{"compound": "monoclinic CdAu2Ag6Zn3", "space_group": "#12", "method": "PET-OMat-S (machine-learned potential)", "volume [Å³/atom]": 17.4}
{"compound": "cubic LiZnSn", "space_group": "#216", "method": "PET-OMAD-S (machine-learned potential)", "volume [Å³/atom]": 18.6}